DFT results

| compound | case | theory | result |
|---|---|---|---|
| TS2 for cleavage of the Si–N bond of Si(NH2)3–NH2 (silicon nitride cluster model) by aqueous H3PO4 | 4 further explicit waters, etchant at 1 mol/L, associative path; at this point: 3 H transfers | B3LYP-D4/C-PCM | Si-N distance (bond to the leaving group) 1.718 Å; magnitude of the imaginary frequency 330 cm-1 |
| TS3 of the acid hydrolysis of the Si-N bond in SiF3-N(SiH3)2 (a silicon nitride cluster model) with H3O⁺ in water | 4 further explicit waters, etchant at 1 mol/L, associative path; at this point: Si-N breaks | B3LYP-D4/C-PCM | Si-N distance (bond to the leaving group) 2.596 Å; magnitude of the imaginary frequency 97 cm-1 |
| the second transition state in the aqueous cleavage of the Si-N bond of Si(OH)3-NH2 (a cluster model of silicon nitride) by HF2⁻ | 6 further explicit waters, etchant at 1 mol/L, associative path; at this point: Si-N breaks | B3LYP-D4/C-PCM | Si-N distance (bond to the leaving group) 3.178 Å; magnitude of the imaginary frequency 51 cm-1 |
| second transition state for cleavage of the Si-N bond in the silicon nitride cluster model SiF3-NHSiF3 by aqueous OH⁻ | 3 further explicit waters, etchant at 1 mol/L, associative path; at this point: Si-O forms | B3LYP-D4/C-PCM | Si-N distance (bond to the leaving group) 1.778 Å; magnitude of the imaginary frequency 54 cm-1; Si-O distance (forming bond) 2.739 Å; angle between the forming bond and the bond to the leaving group 83 degrees |
| gas-phase ligand exchange SiH(CH3)3 + Si(CH3)3(N(CH3)2) → SiH(CH3)2(N(CH3)2) + Si(CH3)4 | - | ωB97X-D3(BJ) | Si-N distance (new bond in the first product) 1.73 Å; Si-N Mayer bond order (new bond in the first product) 1.09; Hirshfeld charge on the Si in the first product 0.39 e; Si-C distance (new bond in the second product) 1.88 Å; Si-C Mayer bond order (new bond in the second product) 1.12; Hirshfeld charge on the Si in the second product 0.39 e |
| second TS of Si-N bond breaking in the Si₃N₄ model cluster SiF3-NHSi(NH2)3 by HF together with H3O⁺ in aqueous solution | 3 further explicit waters, etchant at 1 mol/L, its parts already together, associative path; at this point: H transfer | B3LYP-D4/C-PCM | Si-N distance (bond to the leaving group) 1.807 Å; magnitude of the imaginary frequency 930 cm-1 |
| transition state of the gas-phase addition MoO2Br2 + SiH3N(CH3)2 → MoO(N(CH3)2)(SiH3O)Br2 | singlet PES | ωB97X-D3(BJ) | Si-N distance (breaking bond) 2.00 Å; Si-N Mayer bond order (breaking bond) 0.57; Mo-N distance (forming bond) 2.15 Å; Mo-N Mayer bond order (forming bond) 0.63; Si-O distance (forming bond) 1.83 Å; Si-O Mayer bond order (forming bond) 0.66 |
| third transition state in the aqueous cleavage of the Si-N bond of Si(NH2)2-NH in the ring Si(NH2)2NH(SiH2NH)3 (a cluster model of silicon nitride) by HF with H3O⁺ | 3 further explicit waters, etchant at 1 mol/L, its parts already together, associative path; at this point: 3 H transfers | B3LYP-D4/C-PCM | Si-N distance (bond to the leaving group) 1.786 Å; magnitude of the imaginary frequency 456 cm-1 |